Calculated properties

crystal & system & functional & remark & 10 eV total electron ionisation (EI) cross-section [Å²] & 12 eV total electron ionisation (EI) cross-section [Å²] & 15 eV total electron ionisation (EI) cross-section [Å²] & 20 eV total electron ionisation (EI) cross-section [Å²] & 30 eV total electron ionisation (EI) cross-section [Å²] & 50 eV total electron ionisation (EI) cross-section [Å²] \\
\hline
gaseous CuCl(PH3) & name: chloro(phosphine)copper & binary-encounter-Bethe (BEB) theory on G0W0 levels//ωB97X-D3(BJ) & not checked against measurements & 0.118 & 0.771 & 1.97 & 4.18 & 7.46 & 10.4 \\